Calculated properties

DFT (PBEsol) predicts that InGa2Bi3 (space group P3m1) (+0.8% (0001) biaxial strain) has a density of electronic states g(E) within roughly 0.2 eV on either side of the Fermi level of 0.124 states/eV per atom, an energy relative to the unstrained structure of 0.951 meV/atom and a mean in-plane stress (negative in compression) of 0.561 GPa.